Simulation summary

At the r²SCAN level, NaBa₃Gd₃Si₆O₂₀ (Ama2) shows a 3p-projected electron count per Si site in the occupied bands of 0.9, a band center ε_3p − E_VBM of occupied Si states of -3.78 eV, a 2p-projected electron count per O site in the occupied bands of 5.1 and a band center ε_2p − E_VBM of occupied O states of -2.07 eV. According to r2SCAN+rVV10, C20H16Cl2O4 (P-1) has a 2p-projected electron count per C site in the occupied bands of 2.7, a band center ε_2p − E_VBM of occupied C states of -4.48 eV, a 1s-projected electron count per H site in the occupied bands of 0.7, a band center ε_1s − E_VBM of occupied H states of -5.28 eV, a 2p-projected electron count per O site in the occupied bands of 4.4 and a band center ε_2p − E_VBM of occupied O states of -3.73 eV. At the r²SCAN level, Ca₂AlSi₂ (P4/mbm) shows a 3p-projected electron count per Al site in the occupied bands of 2.5, a barycentre of the filled part of the Al 3p band referenced to the Fermi energy of -2.77 eV, a 3p-projected electron count per Si site in the occupied bands of 3.5 and a barycentre of the filled part of the Si 3p band referenced to the Fermi energy of -2.55 eV. According to r²SCAN, SrNi10P6 (Cmce) has a 3d-projected electron count per Ni site in the occupied bands of 8.9, a barycentre of the filled part of the Ni 3d band referenced to the Fermi energy of -2.54 eV, a 3p-projected electron count per P site in the occupied bands of 3.9 and a barycentre of the filled part of the P 3p band referenced to the Fermi energy of -5.12 eV. According to r2SCAN+rVV10, HgZnSe2 (Pmn21) has a 5d-projected electron count per Hg site in the occupied bands of 10, a band center ε_5d − E_VBM of occupied Hg states of -6.71 eV, a 3d-projected electron count per Zn site in the occupied bands of 10, a band center ε_3d − E_VBM of occupied Zn states of -6.86 eV, a 4p-projected electron count per Se site in the occupied bands of 5.1 and a band center ε_4p − E_VBM of occupied Se states of -2.76 eV. At the r2SCAN+rVV10 level, Sn3GeBr8 (R-3m) shows a 5s-projected electron count per Sn site in the occupied bands of 2.0, a band center ε_5s − E_VBM of occupied Sn states of -4.94 eV, a 5p-projected electron count per Sn site in the occupied bands of 1.4, a 4s-projected electron count per Ge site in the occupied bands of 2.0, a band center ε_4s − E_VBM of occupied Ge states of -6.36 eV and a 4p-projected electron count per Ge site in the occupied bands of 1.6. At the r²SCAN level, FeCoPd₃ (P2₁/m) shows a 3d-projected electron count per Fe site in the occupied bands of 6.4, a barycentre of the filled part of the Fe 3d band referenced to the Fermi energy of -3.65 eV, a 3d-projected electron count per Co site in the occupied bands of 7.7, a barycentre of the filled part of the Co 3d band referenced to the Fermi energy of -2.60 eV, a 4d-projected electron count per Pd site in the occupied bands of 9.3 and a barycentre of the filled part of the Pd 4d band referenced to the Fermi energy of -3.23 eV. According to r2SCAN+rVV10, BaSrPdCu (R3m) has a 5p-projected electron count per Ba site in the occupied bands of 6.0, a barycentre of the filled part of the Ba 5p band referenced to the Fermi energy of -14.18 eV, a 4d-projected electron count per Pd site in the occupied bands of 9.7, a barycentre of the filled part of the Pd 4d band referenced to the Fermi energy of -2.98 eV, a 3d-projected electron count per Cu site in the occupied bands of 9.8 and a barycentre of the filled part of the Cu 3d band referenced to the Fermi energy of -2.76 eV.